crystal & system & theory & closest Rh(ads)–Al(surf) contact [Å] & shortest bond between an Rh atom of the adsorbate and an Rh atom of the surface [Å] & d(Rh–C) in the adsorbate [Å] & maximum C-H bond length within the adsorbate [Å] & C-C bond length of the adsorbed species [Å] \\
\hline
Rh(C$_2$H$_4$) on Al/Rh-terminated RhAl(110) with 4.0 preadsorbed Al(CH$_3$) per nm² & A = 1.01 nm² & rev-vdW-DF2 & 2.54 & 2.95 & 2.20 & 1.10 & 1.41 \\